First-principles data

- TaWS4 (tantalum tungsten sulfide) (P-3m1), As at the S position (site 4 of 4), 4.17% As: r2SCAN+D3(BJ) average DOS within approximately ±0.4 eV of the Fermi level 0.326 states/eV per atom
- WMoGe2Si2 (Amm2), Hf substituting for W, 25% Hf: GGA-PBE average DOS within approximately ±0.4 eV of the Fermi level 0.257 states/eV per atom
- Si4GeC3 (P-43m), neutral vacant Ge site, 32-atom cell: SCAN (remark: doubtful) average DOS within approximately ±0.4 eV of the Fermi level 0.149 states/eV per atom
- IrCuAl2 intermetallic (Cmme), Cd at the Al position (12-fold site), under +1.2% of biaxial strain in the (010) plane (on the ordered crystal's own axes), 1 in 16: GGA-PBEsol average DOS within approximately ±0.4 eV of the Fermi level 0.089 states/eV per atom
- SrCo2As2 (strontium cobalt arsenide) (I4/mmm), Si at the As position, 25% Si: r²SCAN average DOS within approximately ±0.4 eV of the Fermi level 0.517 states/eV per atom, spin polarisation near the Fermi level 13.13 %, M_tot per cell 2.86 Bohr magnetons, largest local magnetic moment (spin contribution) 0.755 Bohr magnetons
- AgCuSn intermetallic (I4/mmm), Au at the Cu position, 10% Au: GGA-PBE average DOS within approximately ±0.4 eV of the Fermi level 0.342 states/eV per atom
- Ta4CoNi (I422): r²SCAN average DOS within approximately ±0.4 eV of the Fermi level 0.848 states/eV per atom
- YRh2 intermetallic (Fd-3m), neutral vacant Rh site, 24-atom cell: r²SCAN average DOS within approximately ±0.4 eV of the Fermi level 0.674 states/eV per atom
- B2 ZrRu (Pm-3m): r²SCAN average DOS within approximately ±0.4 eV of the Fermi level 0.298 states/eV per atom
- Pt3Ni4Ge3Si (P3m1), Sb at the Ge position (next to 3 Ni and 3 Pt), 11.1% Sb: LDA average DOS within approximately ±0.4 eV of the Fermi level 0.374 states/eV per atom
- Ta6CN2 (P-31m): r²SCAN average DOS within approximately ±0.4 eV of the Fermi level 0.307 states/eV per atom
- Zr2CS MAX phase, B at the C position, 1 in 8: r²SCAN average DOS within approximately ±0.4 eV of the Fermi level 0.204 states/eV per atom
- CuSe2 (Pa-3): GGA-PBEsol average DOS within approximately ±0.4 eV of the Fermi level 0.568 states/eV per atom
- ordered Sn0.25Si0.25Ge0.5 (Pm), Al at the Si position (site 1 of 3), 1 in 6: vdW-DF-C09 average DOS within approximately ±0.4 eV of the Fermi level 0.140 states/eV per atom
- Ta3SiGe4 (P-43m): GGA-PBE average DOS within approximately ±0.4 eV of the Fermi level 0.736 states/eV per atom, max. Γ phonon freq. (computed cell) 288.7 cm⁻¹
- NbW2MoS8 (niobium tungsten molybdenum sulfide) (P3m1), neutral vacant W site (site 1 of 2), 36-atom cell: PBE+D3(BJ) average DOS within approximately ±0.4 eV of the Fermi level 0.240 states/eV per atom
- MgZn2-type ScRu2: SCAN average DOS within approximately ±0.4 eV of the Fermi level 0.950 states/eV per atom
- ordered TiGa0.5Al0.5 (Cmmm), under +0.75% of biaxial strain in the (100) plane ({100} on the underlying tetragonal axes): GGA-PBEsol average DOS within approximately ±0.4 eV of the Fermi level 0.814 states/eV per atom
- WCrSi4 (tungsten chromium silicide) (C2/m), Co at the Cr position, 1 in 6: r²SCAN average DOS within approximately ±0.4 eV of the Fermi level 0.163 states/eV per atom
- Hf3Zr2C5 (R-3m): GGA-PBE average DOS within approximately ±0.4 eV of the Fermi level 0.153 states/eV per atom
- Ti3AlC2 (titanium aluminum carbide) (P6_3/mmc): GGA-PBE (remark: doubtful: the average over energy may be far from the value at the Fermi level itself, and can even change the other way) average DOS within approximately ±0.4 eV of the Fermi level 0.320 states/eV per atom
- B19 TiPt, Zn at the Pt position, 1 in 16: r²SCAN average DOS within approximately ±0.4 eV of the Fermi level 0.882 states/eV per atom
- PtBiTe (P213): GGA-PBE average DOS within approximately ±0.4 eV of the Fermi level 0.460 states/eV per atom
- WP (tungsten phosphide) (P-6m2), S at the P position, 1 in 18: r²SCAN average DOS within approximately ±0.4 eV of the Fermi level 0.337 states/eV per atom
- TiNbAlC (P-3m1), V substituting for Nb, 12.5% V: GGA-PBE average DOS within approximately ±0.4 eV of the Fermi level 0.356 states/eV per atom
- W2MoSi6 (tungsten molybdenum silicide) (Fmmm), neutral vacant Si site (next to 1 Mo, 5 Si and 4 W), 27-atom cell: GGA-PBEsol average DOS within approximately ±0.4 eV of the Fermi level 0.360 states/eV per atom
- Cu2Al3 (P-3m1), neutral Al-on-Cu antisite, 30-atom cell: AM05 average DOS within approximately ±0.4 eV of the Fermi level 0.320 states/eV per atom
- Hf2SiAs3 (P-4m2), P at the As position (8-fold site), 1 in 12: GGA-PBEsol average DOS within approximately ±0.4 eV of the Fermi level 0.287 states/eV per atom
- Si3C (Pmn21), N substituting for C, 1 in 8: GFN1-xTB (tight binding) average DOS within approximately ±0.4 eV of the Fermi level 0.179 states/eV per atom
- Ti2HfCN2 (I4/mmm), Sn at the Ti position, 1 in 10: PW91 average DOS within approximately ±0.4 eV of the Fermi level 0.346 states/eV per atom
- pyrite CuS2, Se at the S position, 12.5% Se: WC average DOS within approximately ±0.4 eV of the Fermi level 0.520 states/eV per atom
- CsCl-type TiRu, neutral vacant Ru site, 32-atom cell: revTPSS average DOS within approximately ±0.4 eV of the Fermi level 0.375 states/eV per atom